Simulation summary

CdHgS₄Sn₂ (space group P3m1) was studied in r2SCAN, where its energy of formation equals -0.31 eV per atom.
Ga₃InSe₂Te₂ (space group P3m1) was studied in vdW-DF (remark: doubtful: it includes the strain energy of another functional's geometry), where its energy of formation equals -0.43 eV per atom.